Simulation summary

BaPt2Cu [No. 166] by r²SCAN → ρλ product along the least favorable axis 73.0 ×10⁻¹⁶ Ω m²
Fe3NiN [No. 221] by r2SCAN+SOC → Fe orbital moment for magnetization along the a axis 0.053 μB, Ni orbital moment for magnetization along the a axis 0.074 μB, N orbital moment for magnetization along the a axis 0.002 μB
NbRh3Zn2 [Cmmm] by r²SCAN → wavelength of the dip in reflectivity 630 nm, reflectivity at the bottom of the spectral dip 48 %
BaAgAuZn2 [No. 44] by r²SCAN → main component Vzz of the EFG tensor at Ba -2.48 ×10²¹ V/m², Ba-site field-gradient asymmetry parameter 0.74, magnitude of the Ba quadrupole coupling constant 14.1 MHz, highest ν_NQR(Ba) 7.69 MHz, main component Vzz of the EFG tensor at Ag 4.35 ×10²¹ V/m², Ag-site field-gradient asymmetry parameter 0.89
scheelite-type rubidium pertechnetate by r²SCAN → effective mass of electrons in the (001) plane 2.8 m₀, electron effective mass along the c axis 7.3 m₀
La2AgO2 [No. 139] by r²SCAN → volume-specific absorption cross-section σ_abs/V of a small sphere in H₂O (400–700 nm) 15 μm²/μm³, volume-specific absorption cross-section σ_abs/V of a small sphere in H₂O (700–1350 nm) 18 μm²/μm³
CuTeSeCl [No. 14] by r2SCAN+rVV10 → shear modulus 12.5 GPa, Young's modulus E 31.9 GPa, lateral contraction ratio ν 0.27, mass per unit volume 5.08 g/cm³, hydrostatic bulk modulus 20.9 GPa, elastic anisotropy index Aᵁ 1.8
NaLa6OsI12 [No. 148], 189Os Mössbauer spectrum by r2SCAN+rVV10 → Os isomer shift relative to a ¹⁸⁹Ir source -3.11 mm/s
YScTe2 [R3m] by r2SCAN+rVV10 → calculated band gap including spin-orbit coupling 0.00 eV
Tl3Al7S12 [No. 4] by r²SCAN → bulk modulus B0 25 GPa
Zr2Se [No. 194] by r²SCAN → lightness in the CIE L*a*b* color space 75, a* value -2, CIELAB yellow-blue coordinate b* 6, chroma (C*ab) 6
C13H14N4O4 [No. 2] by r2SCAN+rVV10 shifted to the HSE06 gap → refractive index at 589 nm in a direction 28° from the b axis 1.53, refractive index at 589 nm in a direction 24° from the a axis 1.95, index of refraction at 589 nm for light polarized 41° from the c-axis 1.99